DFT results

1. aqueous Zr(OH)3-OZr(OH)3 + HF reaction (Zr–O cleavage, ZrO2 cluster model), 4 extra explicit H2O, [etchant] = 1 M, incoming ligand coordinates to the metal first: LC-ωPBE-D3(BJ)/SMD//B3LYP-D4 (remark: this method missed its lab check; the change with temperature is unreliable; the metal has fewer neighbors than in many solids, so may react far more easily than its film; the metal may hold too few waters; ωB97M-V's barriers on metals are below measured ones; forms with a further bridge, which can be much lower, were left out) log10 of the reaction rate per bond in 1/s from the Eyring equation at 80 °C with 1 M etchant 5.0